Calculated properties

B2GP-PLYP-D3(BJ)//ωB97X-D3(BJ) run on gas-phase ion-pair formation e⁻ + GeCl3(OEt) → GeCl2(OEt)⁺ + Cl⁻ + e⁻ (remark: not checked against measurements) finished: thermochemical onset at 0 K = 8.21 eV
HSE06 (partly with r2SCAN force constants) + T-matrix and Boltzmann transport run on MgO [Fm-3m, #225], phosphorus dopant on an oxygen site, defect charge -1, concentration 1e20 cm⁻³, carrier-phonon scattering not included (remark: the same calculation in r2SCAN missed its lab check on dopants that give free carriers; the defect's scattering is probably a little low) finished: κph at T = 200 K = 58.0 W m⁻¹ K⁻¹, κph at T = 400 K = 30.1 W m⁻¹ K⁻¹, κph at T = 600 K = 20.3 W m⁻¹ K⁻¹
B2GP-PLYP-D3(BJ)//ωB97X-D3(BJ) run on dissociative electron ionisation of an isolated HfFCl3 molecule into HfCl3⁺, atomic fluorine and 2 outgoing electrons (remark: not checked against measurements) finished: thermochemical onset at 0 K = 14.61 eV
PBEsol on r2SCAN geometries run on Si3N4, Si primary knock-on atom (PKA), β-Si3N4 phase, one run, 39.1 eV primary knock-on atom with 4 bonds to N, 182 atoms, T = 0 K, initial velocity tilted ~3° from [11-20] and at 25° to one of its bond vectors, aimed 0.7 Å off the N atom 1.6 Å ahead (remark: not checked against measurements) finished: total formation energy of the relaxed residual defects = 9.26 eV
transition-state theory on CCSD(T)//PBE0-D3(BJ) with Lindemann falloff run on gas-phase reaction Mo(N(CH3)2)4 → MoH(N(CH3)2)3 + CH3NCH2 (remark: the same calculation in ωB97M-V missed its lab check on main-group rates; the saddle lies below the separated products; a ground state's spin is unsure; the products need a change of spin) finished: log10 k (s⁻¹) at 300 °C in 100 Pa N2 = 3.6
ωB97M-V//ωB97X-D3(BJ) run on the gas-phase reaction MoO2Br2 + SiH3NHSiH3 → MoO2(N(SiH3)2)Br + HBr, second reactant: a molecular model of an imide bridge; surface modeled: silicon nitride (remark: not checked against measurements) finished: Δ‡H at 298 K (singlet PES, referenced to separated reactants) = 67.2 kJ/mol
harmonic transition-state theory on rev-vdW-DF2 run on CH3C(O)C(CH)CH2(a) → CH2C(CH)C(CH2)O(a) + H(a) on the Ru(10-11) facet (remark: this method missed its lab check on barriers) finished: log10 of the forward rate constant in s⁻¹ at 200 °C = 8.1, log10 of the forward rate constant in s⁻¹ at 300 °C = 8.9, log10 of the forward rate constant in s⁻¹ at 400 °C = 9.5, 300 °C reverse rate constant per site at unit coverages, log10(k/s⁻¹) = 6.3
r2SCAN+rVV10 run on tetragonal ZrO2 (P42/nmc) with cation sites 12.5% occupied by Ta and 3.12% vacant as charge compensation, zero external stress, random alloy modelled by one Zr27Ta4O64 SQS (remark: the tetragonal cell is distorted, and is tetragonal only on average) finished: Z*(Ta), mean = 6.37 e, Z*(Zr), mean = 5.46 e, Z*(O), mean = -2.70 e
PBEsol on rescaled r2SCAN geometries run on Al [Fm-3m, #225], freestanding 1.15 nm (111) film, slab of 5 atomic layers, ordered H adlayer (7.3 atoms/nm²) on the top surface, 300 K, transport along [10-1] (remark: not checked against measurements) finished: ballistic conductance normalised to width = 15.6 G₀/nm, ballistic Landauer conductance per cross-sectional area G/A = 1.04 ×10¹⁵ S/m², (G_bal/A)/(G_bal/A)_bulk = 0.717, conductivity normalised by its bulk value at the same constant τ = 0.481, ballistic conductance relative to the clean film along the same crystal direction = 0.761
B3LYP-D4/C-PCM with no outer waters run on [Ru(OH)2(H2O)4]⁺ cation in water, S = 1/2 state in an octahedral environment finished: d(Ru–OH) = 1.943 angstrom, length of the shortest Ru–OH₂ bond = 2.113 angstrom, d_max(Ru–OH2) = 2.161 angstrom
ωB97M-V/SMD//B3LYP-D4 run on second transition state in the aqueous cleavage of the In-N bond of [In(OH)3-NH2]⁻ (a cluster model of InN in an alkali) by HF with H3O⁺, 3 further explicit waters, etchant at 1 mol/L, its parts already together, a path on which the metal first binds the new group; at this point: In-N breaks finished: In(central)–N(leaving) Wiberg index = 0.08, intrinsic atomic orbital (IAO) charge on the In center = 1.61 e, partial charge on the leaving nitrogen from intrinsic atomic orbital analysis = -0.84 e
DD-r2SCAN run on monoclinic Ga2O3, nitrogen dopant on an oxygen site paired with a fluorine dopant on an oxygen site, ground-state configuration in each charge state (remark: not checked against measurements) finished: relaxation volume ΔV_rel of the +1 charge state, Fermi energy at the valence band edge = 3.5 Å3, ΔV_rel (q = +1, EF = EC) = 10.7 Å3
rev-vdW-DF2//r2SCAN+rVV10 run on hydrogen-terminated Si(001)-2×1 surface with SB steps in the rebonded configuration, reaction SiH4(g) + H* → SiH3* + H2(g) (exchange with a surface group; the molecule's Si atom gives one of its own H atoms to the leaving group, and takes the surface's) at a surface Si atom that is rebonded to a step, 4.73 nm² slab cell (remark: not checked against measurements) finished: adsorption energy of the reactant before it reacts (negative values mean binding) = -0.20 eV, energy of the separated products relative to the separated reactants = -0.21 eV, reaction energy excluding product desorption (separated reactants to adsorbed products) = -0.27 eV, desorption energy of the gaseous product = 0.06 eV
r2SCAN on r2SCAN+rVV10 geometries run on amorphous HfO2 with 6.7 OH per nm², Si atom (in Cl5Si2; bonded to 2 Cl and Si, and to O of the surface) of reacted Si2Cl6 (split into Cl5Si2 (on O) and Cl (with no bond to the surface)), coverage 0.84 per nm² (remark: one small patch, and a learned potential made the glass; other products may be lower) finished: atoms-in-molecules (AIM) charge on Si in the ground state = 2.45 e, Q_Bader of Si (final state, incl. core-hole charge) = 1.71 e, ΔN_Bader of the adsorbate (core-hole state minus ground state, overestimates charge transfer) = 0.27
optB88-vdW//rev-vdW-DF2 run on Mo(CO)4 on Mo(321) (remark: the same calculation in rev-vdW-DF2 missed its lab check) finished: formation energy taking Mo(s), CH4(g), H2O(g) and H2(g) as the reference states = 2.74 eV
r2SCAN-D4//ωB97X-D3(BJ) run on gas-phase ion-pair formation e⁻ + Ta(allyl)Cl4 → Ta(allyl)Cl3⁺ + Cl⁻ + e⁻ (remark: not checked against measurements) finished: thermochemical onset at 0 K = 6.74 eV
transition-state theory on rev-vdW-DF2//r2SCAN+rVV10 run on amorphous SiO2 with 4.1 OH/nm², tetrakis(ethylmethylamido)hafnium adsorbed on a full inhibitor layer of butylphosphonic acid (bound by BuPO3H2 + OH* → PC4H10O3* + H2O; 3.4 per nm²), less one molecule per cell,, 1.45 nm² supercell, gas pressure 10 Pa (remark: not checked against measurements; one patch of a glass that a learned potential made; the slab has a lower form; with estimated vibrations) finished: log10 θ_mol,eq (fractional, non-reactive) at 250 °C = -8.5
scalar-relativistic CCSD(T) run on Sr–Re pair (neutral atoms, isolated), lowest state found, impact parameter b = 0, vs. Ecm (remark: not checked against measurements) finished: distance of closest approach r0 at E = 300 eV = 0.943 angstrom, distance of closest approach r0 at E = 1000 eV = 0.699 angstrom
B3LYP-D4/C-PCM run on third intermediate in the aqueous cleavage of the Si-O bond of Si(OH)2F-OSiH3 (a cluster model of SiO2) by acid hydrolysis with H3O⁺, 4 further explicit waters, etchant at 1 mol/L, associative path; at this point: adduct finished: r(Si–O_leaving) = 1.905 angstrom
a collision-limit estimate on r2SCAN-D4//PBE0-D3(BJ) run on gas-phase reaction Si(SiH3)(NMe2)3 → Si(SiH3)(NMe2)2 + NMe2 (remark: not checked against measurements) finished: maximum possible log10 k∞ at 200 °C, k∞ in s⁻¹ = -18.1, maximum possible log10 k∞ at 300 °C, k∞ in s⁻¹ = -11.4, maximum possible log10 k∞ at 400 °C, k∞ in s⁻¹ = -6.7
RPBE run on a 5-atom Co cluster on Cu(100), lowest form found, unreacted with the surface (remark: the same calculation in r2SCAN+rVV10 missed its lab check) finished: per-atom dissociation energy of the supported cluster into isolated adatoms = 0.73 eV, binding energy of one atom to the rest of the adsorbed cluster, relative to an isolated adatom (positive if bound) = 0.90 eV, energy per metal atom referenced to the bulk phase of the metal = 1.01 eV, mean adsorption energy per atom relative to free atoms (positive = exothermic) = 3.34 eV, splitting energy into 3-atom + 2-atom adsorbed clusters = 1.52 eV
transition-state theory on CCSD(T)//PBE0-D3(BJ) with Lindemann falloff run on gas-phase reaction Al(EtCp) → Al(CH3) + cyclo[C(CH2)CHCHCHCH] (remark: the same calculation in ωB97M-V missed its lab check on main-group rates) finished: log10 k (s⁻¹) at 300 °C in 100 Pa N2 = -10.7
r2SCAN + T-matrix and Boltzmann transport run on ZnInGaO4 [R3m, #160], arsenic dopant on a gallium site, ordered model, q = +2, n_def = 1×10²⁰ cm⁻³, without phonon-carrier scattering (remark: this method missed its lab check on dopants that give free carriers; the real, disordered material conducts heat much less well) finished: average inverse relaxation time for phonon-defect scattering at 0.5 THz (mass term only) = 3.2e-05 ns⁻¹, average inverse relaxation time for phonon-defect scattering at 1 THz (mass term only) = 0.00050 ns⁻¹, average inverse relaxation time for phonon-defect scattering at 1.5 THz (mass term only) = 0.0027 ns⁻¹, average inverse relaxation time for phonon-defect scattering at 2 THz (mass term only) = 0.0084 ns⁻¹, average inverse relaxation time for phonon-defect scattering at 3 THz (mass term only) = 0.017 ns⁻¹, average inverse relaxation time for phonon-defect scattering at 4 THz (mass term only) = 0.13 ns⁻¹
HSE06 on r2SCAN+rVV10 geometries run on layered hexagonal (held flat) AlN with compensating vacancies on 4.17% of the cation sites and compensating vacancies on 4.17% of the N sites, unstrained Al46N46 supercell (remark: not checked against measurements) finished: energy referenced to the wurtzite polymorph = 138.6 meV per formula unit
r2SCAN+rVV10//rev-vdW-DF2 run on CH3N(CH)CHCHNCH3 adsorbed on the Co/Si-terminated CoSi(100) surface (remark: the same calculation in rev-vdW-DF2 missed its lab check; the slab's lower magnetic state isn't used) finished: energy of formation from CH4(g), NH3(g) and H2(g) = 5.47 eV
ωB97M-V//PBE0-D3(BJ) run on gas-phase reaction TiCp2Cl2 + HF → TiCp2FCl + HCl (remark: not checked against measurements; the barrier from the reactants' complex may be much higher) finished: apparent enthalpy barrier of the single step at 298 K, relative to infinitely separated reactants = 45.7 kJ/mol, single-step activation free energy from separated reactants at 298 K and 1 bar = 88 kJ/mol, single-step activation free energy from separated reactants at 500 K and 1 bar = 118 kJ/mol, single-step activation free energy from separated reactants at 700 K and 1 bar = 148 kJ/mol
B3LYP-D4/C-PCM with no outer waters run on [In(C4H5O6)(H2O)5]2+ cation in aqueous media, octahedral, singlet, ligand bound by 1 carboxyl O, protonated at alcohol O ×2 and carboxyl O; ligand, in any protonation state: L-tartrate finished: length of the O–H bond to the most positive H atom = 0.974 angstrom, zero-point vibrational energy = 602.1 kJ/mol, In coordination number = 6
a collision-limit estimate on r2SCAN-D4//PBE0-D3(BJ) run on the gas-phase reaction ZrCp2Et2 → ZrCp2Et + Et (remark: not checked against measurements) finished: maximum possible log10 k∞ at 200 °C, k∞ in s⁻¹ = -1.5, maximum possible log10 k∞ at 300 °C, k∞ in s⁻¹ = 2.3, maximum possible log10 k∞ at 400 °C, k∞ in s⁻¹ = 5.0
PBE0-D3(BJ)//ωB97X-D3(BJ) run on dissociative electron ionisation of an isolated GeCl3(OH) molecule into GeCl2(OH)⁺, atomic chlorine and 2 outgoing electrons (remark: not checked against measurements) finished: thermochemical onset at 0 K = 12.09 eV
ωB97M-V/SMD//B3LYP-D4 run on Si–N bond rupture upon H3PO4 attack on the silicon nitride model compound SiF3-NH2 in aqueous media, associative attack at 1 molar etchant, with 3 more water molecules included explicitly (remark: this method missed its lab check; in ωB97M-V/SMD it lies below a neighboring minimum, so is no barrier from that side) finished: ΔG of TS2 vs. separated reactants (H transfer, 25 °C) = 16.8 kJ/mol
optB88-vdW//rev-vdW-DF2 run on reaction Nb(CH3)3Cl2(g) + 6 SiH2I2(g) → NbSi2(s) + 3 SiI4(g) + SiCl2(g) + 9/2 H2(g) + 3 CH4(g) (remark: this method missed its lab check, putting depositions too far uphill) finished: reaction energy (electronic) = -2.89 eV, Gibbs free energy of reaction at 200 °C and 1 bar partial pressure of each gas = -4.60 eV, Gibbs free energy of reaction at 300 °C and 1 bar partial pressure of each gas = -4.95 eV, Gibbs free energy of reaction at 400 °C and 1 bar partial pressure of each gas = -5.31 eV
r2SCAN+rVV10 run on HfI4 adsorbed on bare anatase TiO2(101), coverage 0.86 per nm², intact finished: total Bader charge summed over the adsorbate atoms, net of nuclear charge = 0.35 e, change in vacuum level on adsorption = 0.84 eV